Computed values

reaction Ni(iPr-dad)2* → Ni(CH3CH(CH3)NCHCHNC(CH3)CH3)(iPr-dad)* + H* on Ni/Si-terminated NiSi(111) precovered with 3.9 I per nm², 1.54 nm² cell, iPr-dad: 1,4-diisopropyl-1,4-diazabutadiene / rev-vdW-DF2 / breaking C-H bond distance at the TS 1.72 Å / magnitude of the TS imaginary frequency with the slab atoms held fixed 542 cm-1 / net QTAIM charge on the adsorbate in the transition state -0.88 e / ΔZPE‡ (forward) -0.16 eV
CH$_{3}$OH* → CH$_{2}$OH* + H* step on an Ru(10$\bar{1}$5) slab with 1.2 chd per nm² already adsorbed, 1.69 nm² cell, chd: 1,3-cyclohexadiene / rev-vdW-DF2 / breaking C-H bond distance at the TS 1.45 Å / magnitude of the TS imaginary frequency with the slab atoms held fixed 859 cm-1 / net QTAIM charge on the adsorbate in the transition state -0.14 e / ΔZPE‡ (forward) -0.17 eV
reaction Ni(tmeda)Cl2* → Ni(CH3N(CH3)CH2CHN(CH3)CH3)Cl2* + H* on Al/Ni-terminated NiAl(110) precovered with 21.9 Ni per nm², 1.64 nm² cell, tmeda: tetramethylethylenediamine / rev-vdW-DF2 (remark: the barrier may be too low, as DFT didn't follow the whole path) / breaking C-H bond distance at the TS 1.58 Å / magnitude of the TS imaginary frequency with the slab atoms held fixed 839 cm-1 / net QTAIM charge on the adsorbate in the transition state -0.28 e / ΔZPE‡ (forward) -0.21 eV
surface reaction CH$_{3}$NCHCCH$_{2}$* → CH$_{2}$CCHNCH$_{2}$* + H* over θ-CuAl$_{2}$(101) (Al/Cu termination) / rev-vdW-DF2 / breaking C-H bond distance at the TS 1.82 Å / magnitude of the TS imaginary frequency with the slab atoms held fixed 682 cm-1 / net QTAIM charge on the adsorbate in the transition state -1.94 e / ΔZPE‡ (forward) -0.18 eV